First-principles data

derived from strained cells' stresses (r²SCAN+rVV10) run on CsZnSb in P63/mmc, temperature: 600, bands: hse06, carriers: holes, doping: 19 finished: speed of longitudinal sound = 3.3 km/s
derived from strained cells' stresses (r²SCAN) run on Li3PbBi3Te7 in #146, temperature: 600, bands: hse06, carriers: electrons, doping: 19 finished: speed of longitudinal sound = 2.7 km/s
derived from strained cells' stresses (r²SCAN+rVV10) run on CsPbP in #186, temperature: 600, bands: hse06, carriers: holes, doping: 19 finished: speed of longitudinal sound = 2.8 km/s